DFT results

With vdW-DF2, we obtain for the (11-20) surface plane of hexagonal La2PtSe [P63/mmc] (4.1 Å thick film) an E_vac − E_VBM of 3.68 eV.
With MS1, we obtain for the (010) surface plane of monoclinic ordered Mg0.5Zn0.5Se0.75Te0.25 [Cm] (4.2 Å thick film) an E_vac − E_VBM of 6.12 eV.
Calculations on the (010) surface plane of monoclinic AuSnSbTe3 [P21/m] (6.4 Å thick film) with vdW-DF2 yield an E_vac − E_VBM of 4.91 eV.
With HISS, we obtain for the (001) surface of RbHgSbSe3 [P21/c] (8.4 Å film) an E_vac − E_VBM of 5.10 eV.
With HSEsol, we obtain for a free-standing 2D crystal of rhombohedral YHBrI [R3m] (2 layers thick) (remark: doubtful) an E_vac − E_VBM of 6.88 eV.
Calculations on the (010) surface plane of monoclinic Ga5NPAs3 [Cm] (5.7 Å thick film) with WC yield an E_vac − E_VBM of 5.27 eV.
With r2SCAN+D3(BJ)-ATM, we obtain for the (110) surface plane of zircon-type scandium orthovanadate [I41/amd] (9.6 Å thick film) an E_vac − E_VBM of 8.08 eV.
With HSE06, we obtain for the (110) surface plane of orthorhombic BaSrCdAs2 [Cmc21] (8.7 Å thick film) an E_vac − E_VBM of 3.16 eV.